compound & symmetry & case & method & remark & result \\
\hline
thermal ALD of TaSi2 on Si-terminated TaSi2(10-12) from TaBr5, then SiH4 & - & doses: 10 Pa for 2 s then 100 Pa for 10 s, with 5 s purges & a mean-field microkinetic model on optB88-vdW//rev-vdW-DF2 (worse than guessing on published processes) & this model missed its lab check; some by-products' volatility is assumed; saturation is unsure, as dense layers rebuild the surface; no growth of TaSi2; that may be false, as this functional puts deposition too far uphill & net Si growth per cycle (100 °C) 0.00 atoms/nm²; net Ta growth per cycle (100 °C) 0.00 atoms/nm² \\
monoclinic O$_{2}$Zr & P2$_{1}$/c, monoclinic & zirconium-site indium (In$_{\mathrm{Zr}}$), defects of charge -1 at 1×10²⁰ cm⁻³, no scattering by free electrons or holes, mean over crystal directions & PBEsol (partly with r²SCAN force constants) + T-matrix and Boltzmann transport & the same calculation in r2SCAN missed its lab check on dopants that give free carriers; the host's anharmonic force constants fit less well than usual & lattice thermal conductivity at 300 K (with only the defect's mass change) 10.7 W/(m K) \\
a free-standing (111) film of 3 cation layers cut from non-polar orthorhombic (Pbcn) HfO2 & - & indexed on a 4.9 × 5.7 × 5.2 Å cell, bare & one-shot HSE06 on r²SCAN+rVV10 orbitals and geometries & not checked against measurements; it may have no barrier to the lower form; only metastable & surface energy (mean of both faces) 1.35 J/m²; energy relative to the bulk monoclinic (P21/c) phase 738.9 meV per cation \\
w-Al$_{0.67}$Sc$_{0.33}$N:Gd with Gd at 12.5% of cation sites & - & zero external stress, single Al$_{26}$Sc$_{16}$Gd$_{6}$N$_{48}$ SQS cell, concerted ferroelectric switching via layered hexagonal geometry & r²SCAN+rVV10 & this method missed its lab check; real films switch at far lower fields & intrinsic coercive field from the path's steepest slope (forward) 14.2 MV/cm; intrinsic coercive field from the path's steepest slope (backward) 13.6 MV/cm \\
bare Ir(111) surface & - & C atom (bonded to 3 C, and to Ir of the surface) of intact adsorbed (1,3-cyclohexadiene)(methylcyclopentadienyl)iridium, at a coverage of 0.98/nm² & RPBE ΔSCF on r²SCAN+rVV10 geometries & not checked against measurements; partly dissociated, with a bond stretched by over 18% & core-level C 1s binding-energy shift (relative to C bonded to 3 C and Ir in gaseous Ir(MeCp)(chd), after adding the adsorbate-free surface's work function) -0.45 eV \\
amorphous sp² network of BN & - & reaction B-N + H2 → B-H + H-N of one molecule with one B-N bond, at one 1.51 Å bond picked for a low transition state and for a low product, with the attacked B bonded to 3 N, and the leaving N to 3 B at angles of 105° and 135° to the bond, before the molecule comes & r²SCAN+rVV10 & the glass is a bond-switching model & Bader charge of the attacked B 2.28 e; Bader charge of the leaving N -2.23 e \\
CF4 adsorbed on bare CoSi2(111), ending in a Si-Co-Si trilayer & - & coverage 0.91 per nm², intact & rev-vdW-DF2 & not checked against measurements & adsorption energy (negative if bound) -0.14 eV \\
SiO$_{2}$/Si(001) (model 3) & - & added Cl atom (bonded to 1 Si at 2.07 Å; 0.4 Å into the amorphous SiO2 from the interface) at a Si dangling bond (backed by three Si, a centre of the Pb family) with added Cl (charge 0; 0.2 Å into the Si from the interface) in a stack & HSE06 ΔSCF & atoms' shifts narrowly missed their lab check; one small model of the interface & core-level Cl 2p3/2 binding energy (from the valence band maximum of Si, calibrated to one measured line) 198.38 eV \\
amorphous In-Ga-O with In:Ga = 1:1 & - & O atom (bonded to 2 In and 1 Ga; 3.68 Å from the defect) at an O vacancy holding two H (charge 0; as two H on metals; the missing O was bonded to 2 In and 1 Ga; nearest metals Ga at 1.9 Å, In at 2.1 Å, In at 2.2 Å, Ga at 3.6 Å and In at 3.7 Å) & HSE06 on r²SCAN geometries & such values missed their lab check; a learned potential made the glass & quadrupole coupling C_Q of ¹⁷O 6.73 MHz \\
amorphous In-Ga-O with In:Ga = 3:1 & - & O atom (bonded to 2 In and 1 Ga at 1.83 to 2.17 Å) (the lower in coupling of 2 such), quenched sample no. 2, free of defects & r2SCAN & such values missed their lab check; a learned potential made the glass & quadrupole coupling C_Q of ¹⁷O 4.60 MHz; field-gradient asymmetry η 0.71 \\
H-terminated Si(001)-(2×1) apart from the reaction site, with one subsurface C atom directly below the reaction site & - & reaction SiHCl3(g) → SiHCl2* + Cl* (dissociative adsorption) at the two atoms of one dimer (bare Si and bare Si), surface supercell of 2.36 nm² & transition-state theory on HSE06-D3(BJ)//r²SCAN+rVV10 with a ωB97M-V cluster correction & r2SCAN+rVV10 missed its lab check on barriers & log10 of the rate of crossing the barrier in s⁻¹ (from the gas at 1 Torr, per free site, 400 °C) 3.3; log10 of the rate of crossing the barrier in s⁻¹ (from the gas at 1 Torr, per free site, 600 °C) 2.9; log10 of the rate of crossing the barrier in s⁻¹ (from the gas at 1 Torr, per free site, 800 °C) 2.7; log10 of the rate of crossing the barrier in s⁻¹ (from the gas at 1 Torr, per free site, 1000 °C) 2.5; log10 of the rate constant of crossing the barrier in s⁻¹ (from the adsorbed state, 400 °C) 10.5; log10 of the rate constant of crossing the barrier in s⁻¹ (from the adsorbed state, 600 °C) 10.8 \\
α-cristobalite SiO$_{2}$(101) slab with single (Q3) silanols at a coverage of 4.9 nm⁻² & - & Hf atom (in C6H20HfN3O3Sn; bonded to 2 O and 3 N) of the adsorbed product of the step Sn-O-H* + Hf(NMe2)4 → Sn-O-Hf(NMe2)3* + HNMe2 (earlier: SnCl4 binds at O-H and loses Cl as HCl, then H2O replaces the grafted group's Cl with OH, releasing HCl (three times)), at a coverage of 0.61/nm² & r²SCAN+rVV10 & the product may have lower forms & shortest bond length Hf-O 1.95 Å; longest bond length Hf-O 2.29 Å; shortest bond length Hf-N 2.04 Å; longest bond length Hf-N 2.30 Å; height above the adsorbate-free surface's top heavy atom 2.9 Å \\
InGaZnO$_{4}$ (amorphous, low density, 4.75 g/cm³) & - & 96 O atoms, quenched sample no. 2, free of defects & r2SCAN & such values missed their lab check; a learned potential made the glass & mean size of the quadrupole coupling C_Q of ¹⁷O (over all) 4.35 MHz; mean size of the quadrupole coupling C_Q of ¹⁷O (over the 73 bonded to 3 metals) 4.89 MHz; mean size of the quadrupole coupling C_Q of ¹⁷O (over the 23 bonded to 4 metals) 2.65 MHz \\
In-Ga-Zn oxide (amorphous, 1:3:2 metal atomic ratio) & - & O atom (bonded to 1 In, 2 Ga and 1 Zn; 2.60 Å from the defect) at an O vacancy (charge +2; the missing O was bonded to 1 In, 1 Ga and 1 Zn; nearest metals Zn at 1.7 Å, Ga at 2.0 Å, In at 2.3 Å, Ga at 2.6 Å and Ga at 2.8 Å) & r2SCAN & such values missed their lab check; a learned potential made the glass & quadrupole coupling C_Q of ¹⁷O 4.95 MHz; field-gradient asymmetry η 0.22 \\
In-Ga-Zn oxide (amorphous, 5:1:3 metal atomic ratio) & - & Ga atom (neighbours O at 1.81, 1.83, 1.83 and 1.92 Å; nearest metal Zn at 3.24 Å; 2.41 Å from the defect) at interstitial H (charge +1; as a hydroxyl; nearest metals Zn at 2.2 Å, Ga at 2.4 Å, In at 2.5 Å, In at 2.8 Å and In at 2.9 Å) & r2SCAN & such values missed their lab check; a learned potential made the glass & quadrupole coupling C_Q of ⁷¹Ga 20.4 MHz; field-gradient asymmetry η 0.47 \\
w-Zn$_{0.67}$Mg$_{0.33}$O:Ca with Ca at 4.17% of cation sites & - & cell and ions relaxed to zero stress, single Zn$_{30}$Mg$_{16}$Ca$_{2}$O$_{48}$ SQS cell & LDA & not checked against measurements & electromechanical coupling kt² 14.6 % \\
CH$_{3}$ adsorbed on Ru/Si-terminated CsCl-type RuSi(110) & - & A = 0.97 nm² & RPBE//rev-vdW-DF2 & not checked against measurements; the surface itself rearranges; at best metastable in rev-vdW-DF2; a forced packing, past saturation & mean adsorption energy per adsorbate (negative if bound) (13.4 per nm²) -0.23 eV \\
In-Ga-Zn oxide (amorphous, 1:1:4 metal atomic ratio) & - & Zn atom (bonded to 4 O; to 5 O without the defect; 3.51 Å from the defect) at an O vacancy (charge +2; the missing O was bonded to 1 In, 1 Ga and 1 Zn; nearest metals In at 2.3 Å, Zn at 2.5 Å, Ga at 2.7 Å, In at 3.4 Å and In at 3.5 Å) & HSE06 on r²SCAN geometries & such values missed their lab check; a learned potential made the glass & quadrupole coupling C_Q of ⁶⁷Zn 9.8 MHz \\
bare Cu(111) & - & reaction RuO4 → RuO3* + O* at a full inhibitor layer of 1,2,4-triazole (bound by triazole → C2H2N3* + ½ H2; 5.4 per nm²), less one molecule per cell,, 1.48 nm² cell & optB88-vdW//r²SCAN+rVV10 & not checked against measurements; the inhibitors move aside, over an unknown barrier & reaction energy (from the separated reactants to the adsorbed products) -1.64 eV \\
Σ41 (910)[001] symmetric tilt grain boundary in bcc W & - & - & PBEsol & the same calculation in r2SCAN missed its lab check; may depend on the cell's size & grain boundary energy 1.919 J/m² \\
AlN(0001) slab in which three of every four top aluminum atoms carry NH$_{2}$ and the fourth carries NH$_{3}$ & - & reaction N-H* + Mo(NtBu)2(NMe2)2 → N-Mo(NtBu)2(NMe2)* + HNMe2 (Mo(NtBu)2(NMe2)2 = bis(tert-butylimido)bis(dimethylamido)molybdenum), supercell area of 1.00 nm² & rev-vdW-DF2//r²SCAN+rVV10 & not checked against measurements; the gaseous product is hardly bound there; the polar slab has an unscreened field & reaction energy (from the separated reactants to the adsorbed products) 0.46 eV \\
the reaction SiBr* + H* → HBr* + Si* on Si-terminated hexagonal MoSi2(10-11) & - & - & optB88-vdW//rev-vdW-DF2 & the same calculation in rev-vdW-DF2 missed its lab check & activation barrier from the separately adsorbed reactants 1.79 eV \\
acetylacetone (enol) adsorbed on amorphous Al2O3 with 7.2 OH per nm² & - & molecular adsorbate, areal density 0.90 nm⁻² & r²SCAN+rVV10 & one small patch, and a learned potential made the glass; the surface is metastable, as it has a lower form & deformation energy of the surface 0.59 eV; deformation energy of the adsorbate 0.10 eV; interaction energy of the deformed adsorbate and surface -2.12 eV; nonlocal dispersion term of the adsorption energy -0.46 eV \\
wurtzite ZnO doped with 50% Mg on the cation sites, with the dopants aligned in continuous columns along the c axis & - & mechanically free, Zn$_{24}$Mg$_{24}$O$_{48}$ cell, lowest of the unconstrained pathways found for reversing the polarization of 48 formula units & r²SCAN+rVV10 & - & volume per cation site (at the transition state) 22.71 Å³; c/a ratio (at the transition state) 1.361; calculated band gap (at the transition state) 2.47 eV \\